DFT results

Mn5GeSi2 (No. 38)
functional: r2SCAN
density ρ: 6.41 g/cm^3
energy relative to competing phases: 9 meV atom⁻¹
cohesive energy Ec: 3.98 eV/atom
D(EF): 0.33 per eV per atom

Mg5Se4S (No. 36)
functional: HSEsol
formation enthalpy: -1.44 eV/atom

A15 niobium-germanium, dilute Bi dopant
functional: r2SCAN
solution energy of Bi relative to its pure element: -0.29 eV
heat of solution of bismuth at its solubility limit: -0.10 eV
Bi-induced volume change per dopant atom: 9.2 Å^3

LiSc(CN2)2 (No. 60), (001) surface
functional: r²SCAN+rVV10
ionization potential (IP): 6.24 eV

Sc3As2 (Pnma)
functional: r2SCAN
remark: the magnetic order is undecided
highest magnetic moment on any atom: 0.17 μ_B
magnetisation μ0M: 0.09 T
absolute DOS spin polarization at EF: 4 %
energy of the lowest non-ferromagnetic order relative to the ferromagnetic state: 3 meV per magnetic atom

LuVO3 (Pnma)
functional: r²SCAN+U
formation enthalpy: -3.25 eV/atom

Sc8CoZn2 (No. 12)
functional: r2SCAN
volume: 20.7 Å3/atom

spinel Y2CdSe4 (Fd-3m)
functional: r²SCAN+rVV10
density ρ: 5.05 g/cm^3
energy relative to competing phases: 3 meV atom⁻¹
cohesive energy Ec: 4.74 eV/atom